First-principles data

* Rb₂TiVF₁₁ [I4mm, No. 107], no spin: r²SCAN enthalpy of formation -3.28 eV/atom
* NpOsPt [Cm, No. 8]: PBE enthalpy of formation -0.27 eV/atom
* LuThPd [Pnma, No. 62]: r²SCAN enthalpy of formation -0.51 eV/atom
* Li4AuGa [I4/mcm], no spin: r²SCAN+rVV10 enthalpy of formation -0.26 eV/atom
* LuPd2Al [P63/mmc]: r²SCAN enthalpy of formation -0.94 eV/atom
* LiNi₃ [P6₃/mmc, No. 194]: r²SCAN enthalpy of formation 0.09 eV/atom
* Tl₃CrBr₃Cl₂ [C2/c, No. 15]: r²SCAN+U+rVV10 enthalpy of formation -1.02 eV/atom
* Gd2Mn7Bi9 [P-3m1]: r²SCAN+rVV10 enthalpy of formation -0.25 eV/atom
* Ba₃Sb₂ [P3̄m1, No. 164]: r²SCAN+rVV10 enthalpy of formation -1.28 eV/atom [expt.: Ba3Sb2 (phase not stated): formation enthalpy = -733 kJ/mol, or -1.52 eV/atom]
* Ta₃CoB₃ [Cmcm, No. 63]: r²SCAN enthalpy of formation -0.75 eV/atom
* Hg2FeWO6 [C2/m]: r²SCAN+U enthalpy of formation -1.32 eV/atom
* SrPd [Pnma, No. 62]: r²SCAN enthalpy of formation -0.60 eV/atom
* Hg3TaF6 [P-31m]: r²SCAN+rVV10 enthalpy of formation -2.43 eV/atom
* BaCdSb [C2/m, No. 12]: r²SCAN enthalpy of formation -0.89 eV/atom
* Cu3Au-type TiPt₃: PBE enthalpy of formation -0.86 eV/atom
* ordered Rb₀.₅K₀.₅AuTe [Pmma, No. 51]: r²SCAN+rVV10 enthalpy of formation -0.74 eV/atom
* bct-BN: vdW-DF-cx enthalpy of formation -1.25 eV/atom [expt.: BN (phase not stated): formation enthalpy = -254.4 kJ/mol (298 K)]
* ordered Ba₀.₂₅Ca₀.₇₅B₄O₇ [Pm, No. 6]: r²SCAN enthalpy of formation -2.79 eV/atom
* HClO [P2₁2₁2₁, No. 19]: r²SCAN+D4 enthalpy of formation -0.42 eV/atom
* Ag₂HgP₂ [C2/m, No. 12]: r²SCAN+rVV10 enthalpy of formation 0.04 eV/atom
* LiSbO₃ [R3̄, No. 148]: r²SCAN enthalpy of formation -1.82 eV/atom
* Nb₃Ge₂ [P4/mbm, No. 127]: r²SCAN enthalpy of formation -0.49 eV/atom
* Sc₃Zr₅Co₄Si₈ [Pm, No. 6]: r²SCAN enthalpy of formation -0.85 eV/atom
* K2PdBr2F2 [Cmmm]: r²SCAN+rVV10 enthalpy of formation -1.84 eV/atom